Calculated properties

r2SCAN run on Zn2NF [Pna21] finished: rms displacement along one axis at 298 K (Zn) = 0.118 Å, rms displacement along one axis at 298 K (N) = 0.104 Å, rms displacement along one axis at 298 K (F) = 0.156 Å
r2SCAN run on LiPt [P-6m2] finished: field gradient Vzz (Pt) = 30.3 ×10²¹ V/m², field gradient's asymmetry (Pt) = 0.00
r2SCAN run on Mg3Ir3CuGa2 [P-62m], 193Ir Mössbauer spectrum finished: quadrupole splitting (Ir) = -3.46 mm/s, field gradient Vzz (Ir) = -21.8 ×10²¹ V/m², field gradient's asymmetry (Ir) = 0.40
r2SCAN run on Y3O3Se [R-3] finished: hole polaron mass = 7.7 m_e
r2SCAN with spin–orbit coupling run on Y2Ru3Si [R-3m] finished: orbital moments (spins along c, Ru) = 0.058 μB, orbital moments (spins along a, Ru) = 0.046 μB
r2SCAN run on BaLaMg2 [P4/mmm] finished: field gradient Vzz (La) = 6.96 ×10²¹ V/m², field gradient's asymmetry (La) = 0.00
r2SCAN run on HfIrPtCu [Pmmm], 193Ir Mössbauer spectrum finished: quadrupole splitting (Ir) = 3.15 mm/s, field gradient Vzz (Ir) = 18.9 ×10²¹ V/m², field gradient's asymmetry (Ir) = 0.71
r2SCAN run on CrCo [Pm-3m] finished: net moment = 1.52 μB/atom
r2SCAN run on SrMgIrZn2 [P4/mmm] finished: field gradient Vzz (Ir) = 16.5 ×10²¹ V/m², field gradient's asymmetry (Ir) = 0.00, quadrupole coupling size (Ir) = 325 MHz, highest NQR line (Ir) = 162 MHz
r2SCAN with HSE06 band edges run on AlV3O9 [C2/c], substitutional silicon on the vanadium site (Si_V), 4e position (0, 0.49, 0.25), grown under conditions most conducive to this defect (remark: further charges may be stable) finished: formation energy with Fermi level at valence band top (charge 0) = 1.92 eV, formation energy with Fermi level at valence band top (charge -1) = 3.71 eV
r2SCAN run on Ba5TaN4F2 [Amm2] finished: nearest neighbours (Ta–N) = 1.96 Å, nearest neighbours (Ba–N) = 2.60 Å, nearest neighbours (Ba–F) = 2.74 Å
r2SCAN+rVV10 shifted to the HSE06 gap run on C8H8ClN3S [P-1] finished: Abbe number = 9.8
r2SCAN run on NbPdPtAl [P4mm] finished: field gradient Vzz (Pt) = -0.59 ×10²¹ V/m², field gradient's asymmetry (Pt) = 0.00
r2SCAN run on ordered IrSn0.5Si0.5 [Pmmn], 193Ir Mössbauer spectrum finished: quadrupole splitting (Ir) = -3.43 mm/s, field gradient Vzz (Ir) = -21.3 ×10²¹ V/m², field gradient's asymmetry (Ir) = 0.51
r2SCAN with spin–orbit coupling run on MnNi4Zn5 [P4/mmm] finished: magnetic anisotropy constant = -0.30 MJ/m³, magnetic anisotropy energy = -0.23 meV per magnetic atom
r2SCAN run on CuBSe2 [C2/m] finished: width of hyperbolic range = 0.73 eV